Computed values

Task: estimate the PBE0-D3(BJ) on r2SCAN+rVV10 geometries result for the reaction Si-C + HBr → Si-Br + H-C of one molecule with one Si-C bond in H-containing amorphous SiOCN (11 at.% H, simulated as Si<sub>40</sub>O<sub>40</sub>N<sub>18</sub>C<sub>10</sub>H<sub>14</sub>) (one Si–C site (2.03 Å) chosen for a low transition state, Si attacked and bonded to 1 O, 1 N and 2 C, C leaving and bonded to 4 Si at 99°, 115° and 116° to the bond) (remark: not checked against measurements; the glass is a bond-switching model).
Answer: energy of the molecule beside the bond before it reacts (relative to the free gas and the empty glass) -0.61 eV

Task: estimate the PBE0-D3(BJ) on r2SCAN+rVV10 geometries result for the reaction Si-O + CH3OH → Si-OCH3 + H-O of one molecule with one Si-O bond in OSG network (SiCOH) of composition Si<sub>30</sub>C<sub>10</sub>O<sub>55</sub>H<sub>30</sub> with a third as many CH3 groups as silicon atoms (one bond chosen as representative, 1.64 Å long, coordination 3 O + 1 C at the attacked Si and 2 Si at the leaving O, angle at that O 132°) (remark: not checked against measurements; the glass is a bond-switching model).
Answer: energy of the molecule beside the bond before it reacts (relative to the free gas and the empty glass) -0.43 eV

Task: estimate the rev-vdW-DF2 on r2SCAN+rVV10 geometries result for the reaction Si-C + CH3OH → Si-OCH3 + H-C of one molecule with one Si-C bond in organosilicate glass (SiCOH) with CH2 as a quarter of its bridges (modelled as Si32C16O48H32) (at one 1.85 Å bond picked as typical, with the attacked Si bonded to 2 O and 2 C, and the leaving C to 2 H and 2 Si at angles of 109°, 109° and 110° to the bond) (remark: not checked against measurements; the glass is a bond-switching model).
Answer: energy of the molecule beside the bond before it reacts (relative to the free gas and the empty glass) -0.08 eV

Q: What does r2SCAN+rVV10 give for the reaction Ge-Ge + H2 → Ge-H + H-Ge of one molecule with one Ge-Ge bond in GeSe glass (at a 2.72 Å bond chosen as representative, where the Ge under attack is bound to 2 Se and 1 Ge and the departing Ge to 2 Se and 2 Ge, the latter's back bonds at 114°, 115° and 127° to the bond) (remark: not checked against measurements; a learned potential made the glass)?
A: The energy of the molecule beside the bond before it reacts (relative to the free gas and the empty glass) is 0.01 eV.